Computed values

Crystal & System & Method & Remark & ΔE$_{mix}$ vs. isostructural 2D MgSn$_3$O$_4$ and 2D MgGe$_3$O$_4$ [meV atom⁻¹] \\
\hline
MgSnGe$_2$O$_4$ & 2D form & SCAN & doubtful: the cell and its end members may not have kept one structure & -2.369 \\